Simulation summary

Compound	Space group	Method	High-frequency dielectric constant ε∞ (r2SCAN)
ZnAl2GeN4	No. 31	r2SCAN	4.79
PbAl2O4	No. 40	r2SCAN	3.46
Cu2Al2SeS3	No. 5	r2SCAN	6.23
RbAg3Te2	No. 12	r2SCAN	7.95